Calculated properties

compound, space group, system, functional, result
Pa2GeSbH2, P-3m1, 121Sb Mössbauer spectrum, r2SCAN, isomer shift against InSb (Sb) 1.02 mm/s; quadrupole coupling (Sb) -0.03 mm/s; field gradient Vzz (Sb) 0.058 ×10²¹ V/m²; field gradient's asymmetry (Sb) 0.00
Ca2IrPt3Ga4, "P-4m2, no. 115", -, r2SCAN, elastic constant (C11) 157 GPa; elastic constant (C12) 91.1 GPa; elastic constant (C13) 110 GPa; elastic constant (C33) 167 GPa; elastic constant (C44) 34.2 GPa; elastic constant (C66) 45.5 GPa
LiCm2HO3, "Immm, no. 71", -, HSE06, calculated band gap 3.17 eV
Rb4PtP2, "R-3m, no. 166", -, r2SCAN+rVV10, formation energy -0.47 eV/atom
TiNbO4, "I41md, no. 109", -, r2SCAN+U, electron density of states mass 5.1 m_e; effective density of conduction states at 300 K 2.9e+20 per cm³; distance to the next conduction band of its spin 0.00 eV; hole mass 4.6 m_e; hole density of states mass 11 m_e; effective density of valence states at 300 K 9.6e+20 per cm³
La2Al3, "Cmce, no. 64", -, r2SCAN, states at the Fermi level 0.69 per eV per atom
Ti4GaSiC2, "P-6m2, no. 187", -, r2SCAN, nearest neighbours (Ti–C) 2.10 Å; nearest neighbours (Ti–Si) 2.69 Å; nearest neighbours (Ti–Ga) 2.81 Å
BaZrSe3, "Pnma, no. 62", -, r2SCAN+rVV10, hydrostatic bulk modulus 49.6 GPa
Y2ZnTiO6, "R3, no. 146", -, r2SCAN+SOC, valence spin splitting 6 meV; conduction spin splitting 2 meV
BiCd2ZrO6, "R3, no. 146", -, HSE06, calculated least direct gap 1.89 eV
BiGa2O2(AsO4), "C2/c, no. 15", -, r2SCAN, "electrons per atom (filled shells, Ga 4p) 0.8; band centre from the valence band top (filled shells, Ga 4p) -4.03 eV; electrons per atom (filled shells, As 4s) 1.4; band centre from the valence band top (filled shells, As 4s) -7.27 eV; electrons per atom (filled shells, As 4p) 1.7; band centre from the valence band top (filled shells, As 4p) -3.99 eV"
Ca3Mg2Fe(CO3)6, "P-1, no. 2", -, r2SCAN+U, electron effective mass 17.00 m_e